DFT results

monoclinic HfO₂, Ca_Hf–Ti_Hf center, charge -1, spin 1/2, about C1 symmetry, nucleus: O with 3 Hf at 2.05 to 2.13 Å, 2.73 Å from the atom with the most spin
functional: r2SCAN on HSE06 geometries
remark: this charge is never the stable one
net unpaired spin inside the atomic Voronoi polyhedron: 0.025 electrons

4H-SiC, Mg_Si–P_Si center, 4H polytype, charge 0, spin 1/2, on the quasi-cubic site of Si and the quasi-cubic site of Si, about C1 symmetry, nucleus: Si with 4 C at 1.85 to 1.89 Å, 1.85 Å from the atom with the most spin
functional: r2SCAN on HSE06 geometries
net unpaired spin inside the atomic Voronoi polyhedron: -0.001 electrons